Computed values

Compound	Symmetry	Method	Remark	Formation energy from the elements [eV/atom]	experiment
CuPtScMg	F-43m	rSCAN	doubtful: it includes the strain energy of another functional's geometry	-0.72	-
Cs2Te	Pnma	LDA	-	-1.20	formation enthalpy = -361.42 kJ/mol (solution calorimetry)
NbZr2Te2	I4/mmm	vdW-DF2	-	-0.55	-
Ru2BaAsP	I4mm	LDA	-	-0.83	-
InAgAu4	C2/m	OFR2	-	-0.11	-
La2AsTe	R-3m	LDA	-	-1.67	-
SnHgCdMgO4	Cm	PBEsol	-	-1.28	-
Tl12Mn	Im-3	HSE06	-	0.07	-
Sc2O	P4/nmm	MACE-MPA-0 (machine-learned potential)	-	-2.02	-
In2Co	P4/mmm	MS1	-	0.02	-
Ca4PSbO	I4mm	rSCAN	doubtful: it includes the strain energy of another functional's geometry	-1.86	-
AuRuHf2	Fm-3m	r2SCAN+D3(BJ)+SOC	-	-0.53	-